Calculated properties

rev-vdW-DF2 run on Ta₂NbC₃ (P3̄m1), (101̄0) surface, 8.2 Å thin film finished: work function = 4.59 eV
WC run on zinc-blende tin carbide, (110) surface, 5.4-Å-thick slab passivated with hydrogen finished: ionization energy = 4.66 eV
PET-MAD-S 1.6 (machine-learned potential) run on WMoSSe₃ (P3m1), V_Mo⁰, pure-element reservoirs, 24-atom supercell (remark: doubtful: it includes the strain energy of another functional's geometry) finished: formation energy = 4.82 eV
LDA run on Ti₂SiGe (Pmn2₁), (100) surface, 3.7 Å thin film finished: work function = 4.54 eV